r²SCAN with semicore states gives an O atom (bonded to 1 In and 2 Ga at 1.84 to 2.23 Å) in amorphous InGaZnO4 of low density (5.53 g/cm³) (defect-free, quenched sample 1) (remark: such values missed their lab check; a learned potential made the glass) a ¹⁷O quadrupolar coupling constant C_Q of 5.14 MHz.